Task: estimate the r2SCAN+U result for monoclinic Sr2Cr2O7 (space group C2/m).
Answer: mean Bader basin volume (Sr) 18.1 Å³, mean Bader basin volume (Cr) 7.8 Å³ and mean Bader basin volume (O) 18.0 Å³

Q: What does DFT (r2SCAN) give for tetragonal CrAu4 (space group I4/m)?
A: The mean Bader basin volume (Cr) is 11.2 Å³ and the mean Bader basin volume (Au) is 18.5 Å³.

Task: estimate the DFT (r2SCAN) result for orthorhombic YAlGe (space group Cmcm).
Answer: mean Bader basin volume (Y) 16.2 Å³, mean Bader basin volume (Al) 15.7 Å³ and mean Bader basin volume (Ge) 29.0 Å³

Q: What does r2SCAN+rVV10 give for C18H20N4O6 (space group P-1)?
A: The mean Bader basin volume (C) is 8.9 Å³, the mean Bader basin volume (H) is 5.2 Å³, the mean Bader basin volume (O) is 16.9 Å³ and the mean Bader basin volume (N) is 13.6 Å³.